| Formula | Space group | Case | Functional | Remark | Result |
|---|---|---|---|---|---|
| CdLu$_2$S$_4$ thiospinel | - | (001) in-plane biaxial strain of -1.6% | r2SCAN meta-GGA | - | energy relative to the unstrained cell 3.412 meV/atom; mean in-plane stress, positive in tension -1.300 GPa |
| GeSbScSe$_2$Te$_2$ | #119 | +2.4% [001] uniaxial strain, lateral dimensions fixed | DFT (PBE) | - | energy relative to the unstrained cell 5.222 meV/atom; uniaxial stress, positive in tension 2.343 GPa |
| tin difluoride | #92 | [100] axis strained uniaxially by +0.8% | PET-OMat-S (machine-learned potential) | - | energy relative to the unstrained cell 0.025 meV/atom; uniaxial stress, positive in tension 0.065 GPa |
| BrCs$_3$I$_2$ | #139 | biaxially strained by -2.25% in the (001) plane, cell otherwise fixed | r2SCAN meta-GGA | - | energy relative to the unstrained cell 5.586 meV/atom; mean in-plane stress, positive in tension -0.735 GPa |
| FeB-type hafnium monosilicide | - | +3% shear deformation between [010] and [100] | PET-OMAD-S (machine-learned potential) | - | energy relative to the unstrained cell 6.322 meV/atom; shear stress 4.051 GPa |
| Mo$_6$PbS$_8$ | #148 | biaxially strained by +3% in the (0001) plane, cell otherwise fixed | SevenNet-0 (machine-learned potential) | - | energy relative to the unstrained cell 9.973 meV/atom; mean in-plane stress, positive in tension 2.458 GPa |
| GeO$_6$Si$_2$ | #21 | [001] axis strained uniaxially by +0.8% | rigid-ion Morse (force field) | - | energy relative to the unstrained cell 0.259 meV/atom; uniaxial stress, positive in tension 0.709 GPa |
| Ba$_2$O$_6$TiZr | #123 | biaxially strained by +3% in the (110) plane, cell otherwise fixed | SevenNet-0+D3(BJ) (machine-learned potential) | - | energy relative to the unstrained cell 28.22 meV/atom; mean in-plane stress, positive in tension 9.961 GPa |
| GeO$_4$Sn | #65 | [001] axis strained uniaxially by +3% | DFT (PBE) | - | energy relative to the unstrained cell 8.201 meV/atom; uniaxial stress, positive in tension 7.561 GPa |
| WMoS2Se2 | P3m1 | +4.5% biaxial strain in the (0001) plane | GFN1-xTB (tight binding) | - | energy relative to the unstrained cell 41.21 meV/atom; mean in-plane stress, positive in tension 7.523 GPa |
| Ag$_3$Cu$_3$Sn$_2$ | #6 | (001) in-plane biaxial strain of -1% | PET-OMat-S (machine-learned potential) | - | energy relative to the unstrained cell 0.779 meV/atom; mean in-plane stress, positive in tension -0.717 GPa |
| GeSi$_5$ | #44 | [001] axis strained uniaxially by +3% | revPBE | - | energy relative to the unstrained cell 6.921 meV/atom; uniaxial stress, positive in tension 3.573 GPa |
| Ni$_4$Pt | #166 | (0001) in-plane biaxial strain of -1% | DFT (PBE) | doubtful | energy relative to the unstrained cell 3.428 meV/atom |
| MnIn2O4 | Fd-3m | -0.75% biaxial strain in the (001) plane | PET-OMat-S (machine-learned potential) | - | energy relative to the unstrained cell 0.652 meV/atom; mean in-plane stress, positive in tension -1.038 GPa |
| RuWO5 | Amm2 | +1.5% biaxial strain in the (100) plane, other dimensions held | DFT (PBEsol) | doubtful | energy relative to the unstrained cell 9.154 meV/atom |
| Al$_3$O$_6$Ti | #146 | (0001) in-plane biaxial strain of +1.5% | MACE-MPA-0 (machine-learned potential) | - | energy relative to the unstrained cell 6.104 meV/atom; mean in-plane stress, positive in tension 6.975 GPa |
| STeZn$_2$ | #115 | (001) in-plane biaxial strain of -1% | DFT (PBEsol) | - | energy relative to the unstrained cell 1.440 meV/atom; mean in-plane stress, positive in tension -0.815 GPa |
| Fe$_2$NiPt | #47 | (010) in-plane biaxial strain of +4.5% | PET-OMat-S (machine-learned potential) | - | energy relative to the unstrained cell 29.09 meV/atom; mean in-plane stress, positive in tension 7.614 GPa |
| SrBaHf2O6 | P4/mmm | -1.5% uniaxial strain along [110], other dimensions held | PET-OMAD-S (machine-learned potential) | - | energy relative to the unstrained cell 2.943 meV/atom; uniaxial stress, positive in tension -4.559 GPa |
| CrMn$_2$Ni$_3$P$_3$ | #38 | (010) in-plane biaxial strain of -3% | PET-OMat-S (machine-learned potential) | - | energy relative to the unstrained cell 16.79 meV/atom; mean in-plane stress, positive in tension -8.241 GPa |
| Bi$_2$GeS$_2$Te$_2$ | - | nanosheet, uniaxial strain of +3.2% in the sheet plane, transverse to the shortest primitive vector | DFT (PBEsol) | - | energy relative to the unstrained cell 4.557 meV/atom; uniaxial stress, positive in tension 2.144 N/m |
| C$_2$Cr$_3$N | #189 | (0001) in-plane biaxial strain of +1.6% | PET-MAD-S 1.6 (machine-learned potential) | - | energy relative to the unstrained cell 6.920 meV/atom; mean in-plane stress, positive in tension 8.611 GPa |
| Cd$_3$SSe$_3$Zn | #6 | (001) in-plane biaxial strain of +0.8% | PET-OMat-S (machine-learned potential) | - | energy relative to the unstrained cell 0.816 meV/atom; mean in-plane stress, positive in tension 0.597 GPa |
| O$_8$RuTiW$_2$ | #6 | (001) in-plane biaxial strain of +1% | PET-OMAD-S (machine-learned potential) | - | energy relative to the unstrained cell 1.799 meV/atom; mean in-plane stress, positive in tension 2.509 GPa |
| calcite-type zinc(II) carbonate | - | [1$\bar{1}$00] axis strained uniaxially by +0.5% | DFT (PBEsol) | - | energy relative to the unstrained cell 0.111 meV/atom; uniaxial stress, positive in tension 0.944 GPa |
| lead zirconate titanate 50/50 | #107 | (100) in-plane biaxial strain of +2% | DFT (PBEsol) | - | energy relative to the unstrained cell 6.364 meV/atom; mean in-plane stress, positive in tension 3.926 GPa |
| strontium tin oxide | #74 | (001) in-plane biaxial strain of +0.75% | DFT (PBE) | - | energy relative to the unstrained cell 1.112 meV/atom; mean in-plane stress, positive in tension 1.871 GPa |
| ordered In0.5Ga0.25Al0.25Sb | P-4m2, tetragonal | +1% uniaxial strain along [001] | DFT (PBEsol) | - | energy relative to the unstrained cell 0.469 meV/atom; uniaxial stress, positive in tension 0.445 GPa |
| HfNb$_2$O$_9$Pb$_3$ | #65 | (001) in-plane biaxial strain of -2.4% | DFT (PBEsol) | doubtful | energy relative to the unstrained cell 21.21 meV/atom |
| t-zirconium(IV) oxide | - | [001] axis strained uniaxially by +3% | DFT (PBEsol) | - | energy relative to the unstrained cell 7.878 meV/atom; uniaxial stress, positive in tension 7.607 GPa |
| bcc molybdenum | - | (001) in-plane biaxial strain of +1.5% | EAM (force field) | - | energy relative to the unstrained cell 10.79 meV/atom; mean in-plane stress, positive in tension 7.245 GPa |
| Pb$_2$SeSnTe$_2$ | #44 | (010) in-plane biaxial strain of +0.8% | CHGNet 0.3.0 (machine-learned potential) | - | energy relative to the unstrained cell 0.290 meV/atom; mean in-plane stress, positive in tension 0.165 GPa |